{"compound": "tetragonal In1 N4 Sc2 Y1", "space_group": "I4/mmm, No. 139", "system": "(100) facet, 7.0 Å film", "method": "RPBE", "electron affinity [eV]": 2.28}
{"compound": "rhombohedral O6 Sn1 Ti1 Zn2", "space_group": "R3, No. 146", "method": "DFT-PBE", "volume per atom [A^3/atom]": 11.2}
{"compound": "Pd3 Pt2", "system": "(100)-oriented film, about 8 Å thick ({211} on the underlying cubic axes)", "method": "DFT-PBE", "electron work function [eV]": 5.17}
{"compound": "rhombohedral Al4 Ni1 Ru1", "space_group": "R-3m, No. 166", "method": "LDA (VWN)", "DOS within ~0.4 eV of E_F [states/eV per atom]": 0.493}
{"compound": "trigonal Ge3 Pb1", "space_group": "P3m1, No. 156", "method": "PBE+D3", "calculated band gap [eV]": 0.00}
{"compound": "orthorhombic Br1 H2 Li1 O1", "space_group": "Cmcm, No. 63", "system": "substitutional I impurity at the Br site (IBr), 1 in 8", "method": "PW91", "remark": "doubtful: it includes the strain energy of another functional's geometry", "substitution energy E_sub [eV]": 0.68}
{"compound": "K4ZnPAs", "space_group": "R3m", "system": "(11-20) surface, 5.6 Å film", "method": "MACE-MPA-0 (machine-learned potential)", "surface energy σ [J m⁻²]": 0.22}
{"compound": "beta-Ga2O3", "space_group": "C2/m", "system": "(100) surface, 18.2 Å film", "method": "DFT-PBEsol", "ionization potential [eV]": 7.08}